Simulation summary

cubic C (Fd3̄m), sodium in an interstitial position (Naᵢ) | r²SCAN with HSE06 band edges (remark: the carriers may be the host's own; a lower state may be missing) | zero phonon line (hole capture at charge 0) 3.81 eV | relaxation energy (hole capture at charge 0) 1.16 eV | mean phonon energy (hole capture at charge 0) 61 meV | lower bound on the Huang Rhys factor (hole capture at charge 0) 19.0 | classical barrier to nonradiative capture (hole capture at charge 0) 1.52 eV | emission width at 300 K (hole capture at charge 0) 0.69 eV
a-In-Zn-O (cation ratio In:Zn = 1:1), O atom (bonded to 3 In and 2 Zn; to 2 In and 2 Zn without the defect; 3.39 Å from the defect) at an O vacancy holding one H (charge +1; as H on metal; the missing O was bonded to 2 In and 1 Zn; nearest metals In at 2.0 Å, Zn at 2.1 Å, In at 2.2 Å, In at 3.1 Å and Zn at 3.7 Å) | LAK on r²SCAN geometries (remark: such values missed their lab check; a learned potential made the glass; the sign means little, as η is near 1) | quadrupole coupling C_Q of ¹⁷O 1.25 MHz
gaseous MnO2F, name: fluorodioxomanganese | ωB97X-D3(BJ) (remark: a ground state's spin is unsure) | zero-point energy 0.228 eV
Cl at the coincidence interface of Ir(111) with two sheets of graphene, one solute atom per 0.83 nm², matched at 13:16 surface cells, rotated by 13.9°, graphene strained by -0.5% and -0.5% | r²SCAN+rVV10 (remark: the same calculation in r2SCAN missed its lab check; an idealized interface, with no sites tried inside the graphene) | Rice-Wang change in the work of separation per solute atom (negative if embrittling) (solute on the graphene fracture surface) 0.64 eV | change in the work of separation per area (solute on the graphene fracture surface) 0.12 J/m²
wurtzite AlN with 16.7% Ca and 8.33% V on the cation sublattice, unstressed, one Al₃₆Ca₈V₄N₄₈ SQS, +P to −P along the lowest unconstrained path located, 48 f.u. switched | HSE06 on r²SCAN+rVV10 geometries | computed band gap (at the transition state) 1.70 eV
In-terminated InAs(001) capped with Al₂O₃, O atom (bonded to 3 Al at 1.78 to 1.82 Å; 1.4 Å into the amorphous Al2O3 from the interface) in a stack | HSE06 ΔSCF (remark: atoms' shifts narrowly missed their lab check; one small model of the interface) | core-level O 1s binding-energy shift (relative to the mean line inside the amorphous Al2O3) 0.14 eV
amorphous In-Ga-Zn-O (In:Ga:Zn = 3:2:1), O atom (neighbours In at 2.05 Å (which has 5 O), In at 2.11 Å (4 O), In at 2.16 Å (5 O), Zn at 2.42 Å (4 O); 2.49 Å from the defect) at an O vacancy holding one H (charge 0; as H on metal; the missing O was bonded to 1 In, 1 Ga and 1 Zn; nearest metals Zn at 1.9 Å, Ga at 1.9 Å, In at 2.2 Å, Ga at 3.3 Å and Ga at 3.8 Å) | LAK on r²SCAN geometries (remark: a learned potential made the glass; this form is never the stable one in HSE06) | net s spin on the atom (in its PAW sphere) 0.007 electrons | net p spin on the atom (in its PAW sphere) 0.073 electrons
monoclinic ordered Hf₀.₅Zr₀.₅O₂ (Pc), aluminum–vacancy defect pair (AlZr–VO), polar orthorhombic phase, Hf and Zr in alternate (001) planes, charge -1, on the O site with 2 Hf at 2.12 to 2.24 Å and 2 Zr at 2.15 to 2.26 Å, atom: Al with 6 O at 1.90 to 2.13 Å, part of the defect | DFT-r2SCAN (remark: the vacancy's electrons may be shared out unevenly) | Bader charge of Al (ground state) 2.52 e
gas-phase reaction AsH2(OtBu) → AsH2(OH) + Me2C=CH2 | ωB97M-V//PBE0-D3(BJ) (remark: not checked against measurements) | reaction enthalpy at 298 K 62.8 kJ/mol | Gibbs energy of reaction at 298 K and 1 bar 12 kJ/mol | Gibbs energy of reaction at 500 K and 1 bar -23 kJ/mol | Gibbs energy of reaction at 700 K and 1 bar -58 kJ/mol
hydrogen-terminated silicon (111) surface (one H per topmost atom) after replacing 5.2 hydrogen atoms per square nanometer with bromine, recoil ejection of Br from the surface, momentum imparted along the outward normal to the topmost atom, Br, held to the surface by 1 Br-Si bond, 1.15 nm² surface cell at 0 K | r²SCAN molecular dynamics (remark: this method missed its lab check on differences between elements' cohesive energies) | threshold recoil energy 4.65 eV | ratio of the threshold recoil energy to the frozen-atom removal energy 1.31
gas-phase PH₃⁺ formation via e⁻ + Fe(CO)₄(PH₃) → Fe(CO)₄ + PH₃⁺ + 2e⁻ | ωB97M-V//ωB97X-D3(BJ) (remark: not checked against measurements; the double hybrid and the other functionals disagree; a ground state's spin is unsure) | thermochemical threshold energy at 0 K 10.98 eV
the Σ5 (740)/(810)[001] asymmetric tilt grain boundary in fcc Cu | DFT-PBEsol (remark: not checked against measurements) | work of separation 2.97 J/m²
gas-phase ligand exchange Ir(acac)(CO)2 + Al(C2H5)3 → Ir(C2H5)(CO)2 + Al(C2H5)2(acac), acac: acetylacetonate | PBE0-D3(BJ)//ωB97X-D3(BJ) (remark: not checked against measurements) | reaction enthalpy at 298 K -99.6 kJ/mol
gas-phase dissociative ionization e⁻ + HNsBu2 → NsBu2⁺ (rearranged) + H + 2 e⁻, parent molecule: di-sec-butylamine | B2GP-PLYP-D3(BJ)//ωB97X-D3(BJ) (remark: this method's mean absolute error is over its lab check's limit) | thermochemical threshold energy at 0 K 8.32 eV
Si dangling bond (backed by two Si and one O) near the interface of SiO2 on Si(001) under 1.5% biaxial tension, at a depth of 0.8 Å in the Si from interface 2 | HISS (remark: one site in one model; shallow levels aren't counted) | stable charge with the Fermi level at the VBM of Si 1 e | stable charge with the Fermi level at the CBM of Si 0.00 e
tetragonal (P42/nmc) Hf0.5Zr0.5O2 with Sc on 6.25% of the cation sites and W on 3.12% of the cation sites, stress-free, one quasi-random Zr15Hf14Sc2WO64 cell | DFT (LDA) (remark: not checked against measurements) | shortest edge of the pseudocubic cell 5.013 Å | middle edge of the pseudocubic cell 5.016 Å | longest edge of the pseudocubic cell 5.104 Å